Calculated properties

Zr2TiVN4 in P3m1, trigonal by PET-OMat-S (machine-learned potential) → atomic volume 10.6 A^3/atom
LaAl2SiSn in P3m1, trigonal by HSE06 → formation enthalpy -0.38 eV atom⁻¹
RbIBr in C2/m, monoclinic by PBEsol → VRH shear modulus G 3.98 GPa, Young's modulus (Voigt–Reuss–Hill average) 10.45 GPa, highest Gamma-point phonon wavenumber of the calculated cell 178.3 cm^-1, Poisson's ratio (Voigt–Reuss–Hill average) 0.312, longitudinal sound speed in the polycrystalline material 1.992 km s⁻¹, transverse elastic wave velocity in the polycrystal 1.040 km s⁻¹
Si3CGe2 in I-4m2, tetragonal, -2.4% axial strain in the [110] direction by PBEsol → atomic volume 16.8 A^3/atom
Cd2HgZnSe4 in Cm, monoclinic, +0.8% (001) biaxial strain by TPSS → theoretical E_gap 0.35 eV
Be3MgSeTe3 in R3m, rhombohedral, -2.4% axial strain in the [0001] direction by PBEsol → atomic volume 22.8 A^3/atom
Ca3GeF2 in Cmcm, on the lattice of Ca3SnF2 by r2SCAN (remark: without LO-TO splitting) → highest optical phonon frequency at Γ 400 cm^-1
LiNbO3-type zinc metagermanate, +1% axial strain in the [11-20] direction by PBEsol (remark: without LO-TO splitting) → highest optical phonon frequency at Γ 709 cm^-1